Simulation summary

Crystal  Symmetry  Method  Remark  Highest zone-center phonon frequency [cm⁻¹]
C6F5OTl  P-1  r²SCAN+rVV10  without LO-TO splitting  1668
C6H3F3  C2/c  r²SCAN+rVV10  has imaginary modes; without LO-TO splitting  3223
AlH2Na3O9P2  C2/m  DFT-r2SCAN  without LO-TO splitting  3775
F4MgSr  P2_1/c  DFT-r2SCAN  has imaginary modes; without LO-TO splitting  510